{"formula": "rhombohedral cesium hexafluoroiodate(V)", "sg": "R-3", "xc": "r2SCAN", "energy above hull (E_hull) [meV/atom]": 13, "E_coh per atom [eV per atom]": 2.94, "density ρ [g/cc]": 4.10, "formation energy with SOC [eV per atom]": -2.030}
{"formula": "triclinic C22H24N2O6", "sg": "P-1", "xc": "r2SCAN+rVV10", "energy above hull (E_hull) [meV/atom]": 147, "E_coh per atom [eV per atom]": 4.97, "density ρ [g/cc]": 1.56}
{"formula": "tetragonal La2TaPt3Si4", "sg": "P-4m2", "xc": "r2SCAN", "occupation n_5d per La atom": 2.2, "occupied La 5d band center relative to the Fermi level [eV]": -3.04, "occupation n_4f per La atom": 0.2, "occupied La 4f band center relative to the Fermi level [eV]": -2.18, "occupation n_5d per Ta atom": 4.0, "occupied Ta 5d band center relative to the Fermi level [eV]": -2.45}
{"formula": "Mg2Pd3Ga2", "sg": "C2/m", "xc": "r2SCAN", "single-crystal elastic constant C46 [GPa]": 3.6}
{"formula": "Sr2FeVO6", "sg": "P4/mmm", "xc": "r2SCAN+U", "principal EFG component Vzz at the V site [×10²¹ V/m²]": -8.51, "electric field gradient asymmetry η at the vanadium nucleus": 0.00, "unsigned quadrupole coupling constant (QCC) of V [MHz]": 10.7, "position of the highest-frequency peak in the vanadium NQR spectrum [MHz]": 2.29}
{"formula": "monoclinic CaAl2SiO6", "sg": "P2_1/c", "xc": "HSE06", "computed smallest direct gap [eV]": 6.28, "computed band gap with SOC [eV]": 6.28}
{"formula": "tetragonal FeCo3Al2", "sg": "P4/mmm", "xc": "r2SCAN", "plasma energy ħω_p [eV]": 4.33, "vF,rms [×10⁵ m/s]": 6.16, "ρλ [×10⁻¹⁶ Ω m²]": 17.0, "lowest plasma frequency ωp [eV]": 4.32, "ħω_p (max) [eV]": 4.34, "figure of merit ρλ along the optimal transport axis [×10⁻¹⁶ Ω m²]": 16.7}
{"formula": "tetragonal SrCaMnNbO6", "sg": "I-4m2", "xc": "HSE06", "computed smallest direct gap [eV]": 2.75}